Calculated properties

Q: What does WC give for Ba2LaBiO6 (space group Fm-3m)?
A: The V/N is 17.1 Å³ per atom.

Q: What does r2SCAN give for VTa4MoC6 (vanadium tantalum molybdenum carbide) (space group No. 164)?
A: The DOS within ~0.4 eV of E_F is 0.416 states/eV per atom.

Q: What does HSE06 give for LaGeS (space group No. 129)?
A: The theoretical E_g is 0.00 eV.

Q: What does r2SCAN+rVV10 give for HfZrPtTe6 (hafnium zirconium platinum telluride) (space group No. 8)?
A: The theoretical E_g is 0.18 eV.

Q: What does PBEsol give for TlCdAsCl6 (space group No. 149) (remark: without LO-TO splitting)?
A: The highest phonon wavenumber at q = 0 (without LO–TO splitting) is 254 cm-1.

Task: estimate the TASK result for intermetallic Ni2Pt2Al (space group No. 12).
Answer: DOS within ~0.2 eV of E_F 1.029 states/eV per atom

Q: What does HSE06 give for Ti2Pd2Au2InAl (space group No. 115)?
A: The DOS within ~0.2 eV of E_F is 0.447 states/eV per atom.

Q: What does MACE-MPA-0 (machine-learned potential) give for ZrCu2Ge (zirconium copper germanide) (space group No. 194)?
A: The ΔH_f is -0.30 eV per atom.